At the DFT-LDA level, the (110) face of cadmium carbodiimide (CdCN2) (I-42d) (6.9 Å film) shows a calculated E_g of 2.47 eV. At the GGA-PBEsol level, the (11-20) surface of Pb3CdSnS5 (R3m) (4.1 Å film) shows a surface energy of 0.22 J m⁻².